Compound, Case, Theory, Remark, Result
amorphous SiO2 with a surface OH density of 4.1 nm⁻², "band of the antisymmetric C-H stretch of CH3 bonded to N (mixed with the antisymmetric C-H stretch of CH3 bonded to Si; the lower in wavenumber of 2 such; one mode per cell) at the reacting site before the step O-H* + O-SiMe2(NMe2)* → (O)2SiMe2* + HNMe2 (earlier: SiMe2(NMe2)2 binds at O-H and loses NMe2 as HNMe2), 1.5 nm² cell", rev-vdW-DF2, "one small patch, and a learned potential made the glass", bond length averaged over the stretching bonds 1.101 Å
silicon (100)-(2×1) surface with one NH2 group and one hydrogen atom per dimer and the groups lined up on one side of the row, "band of the Si-N stretch of NH2 bonded to Si (mixed with the motion of the slab's own bonds; 4 modes per cell), 1.2 nm² cell", r2SCAN+rVV10, -, bond length averaged over the stretching bonds 1.744 Å; longitudinal Cartesian force constant between the bonded atoms 19.9 eV/Å²; proportion of the band due to the named motion 73 %